Computed values

crystal, space group, system, functional, "superconducting temperature by anisotropic Eliashberg theory in r2SCAN, with any correction for spin-orbit coupling [K]"
Sc8O7, R-3m, -, anisotropic Eliashberg theory in r2SCAN, 16.2
trigonal MgAl2B2, P-3m1, spin-orbit: if heavy, anisotropic Eliashberg theory in r2SCAN, 3.4